compound  symmetry  case  method  remark  result
trigonal In₂CoAu₃Sn₃  P3m1  cell parameters taken from In₂AgAu₃Sn₃  r2SCAN+rVV10  doubtful  spin polarization near the Fermi level -42.43 %
monoclinic Hf₂VS₂Se₄  Cm  +2% biaxial strain parallel to (001)  vdW-DF2  -  spin polarization near the Fermi level 82.75 %; largest atomic spin magnetic moment 1.229 Bohr magnetons
trigonal NbV₃Se₆Te₂  P3m1  cell parameters taken from NbZr₃Se₆Te₂  r2SCAN+D3(BJ)  -  spin polarization near the Fermi level 33.21 %; largest atomic spin magnetic moment 1.545 Bohr magnetons
tetragonal EuAgSeF  P4/nmm  -  MGGAC  -  spin polarization near the Fermi level 99.43 %; largest atomic spin magnetic moment 6.584 Bohr magnetons
tetragonal CeCu₂Pb₂  I4/mmm  -  DFT-r2SCAN  -  spin polarization near the Fermi level 53.29 %; largest atomic spin magnetic moment 1.061 Bohr magnetons
rhombohedral AlCoF₆  R3̄  -  DFT-r2SCAN  -  spin polarization near the Fermi level -100 %; largest atomic spin magnetic moment 3.260 Bohr magnetons
Nb4RuCo4Ni  P4/mmm  -  DFT-PBEsol  -  spin polarization near the Fermi level 12.31 %
cubic Cs₂KTiF₆  Fm3̄m  -  DFT (LDA)  -  spin polarization near the Fermi level 100 %; largest atomic spin magnetic moment 0.700 Bohr magnetons
rhombohedral CuZrF₆  R3̄  -  AM05  -  spin polarization near the Fermi level -97.53 %; largest atomic spin magnetic moment 0.743 Bohr magnetons